formula; symmetry; case; theory; result
LiGa3Al2Te2Se6; C2; -; r2SCAN+rVV10; volume 25.7 Å³/atom
Ho₃Er₃Ta₄B₂₀; P6/mmm; -; r2SCAN+rVV10; "density 10.31 g/cm³; energy above competing phases 1 meV/atom; states at Fermi level 0.13 per eV per atom"
Hf₄Cu₇ZnSi₈; P4̄2m; -; DFT-r2SCAN; bulk modulus 153 GPa
V₅Si₁₂; C2; (001)-oriented surface; DFT-r2SCAN; surface energy 0.42 J/m2
Li₄CdGe₂TeSe₆; Cc; -; r2SCAN+rVV10; energy of formation -0.84 eV/atom
MgBeTe₂; I4̄2d; (100)-oriented surface; DFT-r2SCAN; surface energy 0.54 J/m2
CsY₂Si₂Te₂; P3̄m1; -; DFT-r2SCAN; volume 29.6 Å³/atom
La4Zn3W3O18; C2; Cd on La's site; the study of a defect (r2SCAN, against HSE06's band edges); defect's formation energy in mid-gap, under the growth that favours it 0.48 eV